BiCd2NaKAs [No. 44] by LAK (remark: doubtful: it includes the strain energy of another functional's geometry) → mixing energy relative to KNaCd2Bi2 and KNaCd2As2 in the P4mm structure 19.89 meV atom⁻¹